First-principles data

crystal  symmetry  system  method  remark  only stable charge state q [e]
alpha-GeTe  R3m  interstitial Pt  r2SCAN+rVV10 with HSE06 band edges  a lower state may be missing; a further charge may be stable; this method missed its lab check  0.00
α-arsenic triselenide  -  substitutional sulfur impurity at the selenium site, site 4e (2 × As, mean bond length 2.41 Å)  r2SCAN+rVV10 with HSE06 band edges  -  0.00
zinc-blende GeSi  F-43m  C on Si's site  DFT-HSE06  -  0.00
alpha-tin monoxide  P4/nmm, tetragonal  substitutional beryllium impurity at the tin site  DD-RSH-CAM  this method missed its lab check  0.00